r²SCAN run on Al5NP3As [Imm2, No. 44], (100) face, d_slab = 5.6 Å (remark: doubtful: the gap is so narrow that the bands may be crossed or inverted) finished: calculated smallest direct gap = 0.577 eV
HSE06@PBE run on W2MoS6 [Cm, No. 8] finished: calculated smallest direct gap = 1.536 eV